Computed values

Crystal  Space group  Case  Theory  Remark  F diffusion activation energy Ea (defect-free crystal, universal MLIP MD) [eV]
NaTlCdF6  Imm2  element: F, temperature: 800, vacancies: 0  PET-MAD, by classical dynamics  the mean slope of a curved Arrhenius plot  0.65
Pb8Zn3F22  P-1  element: F, temperature: 800, vacancies: 0  PET-MAD, by classical dynamics  the mean slope of a curved Arrhenius plot  0.44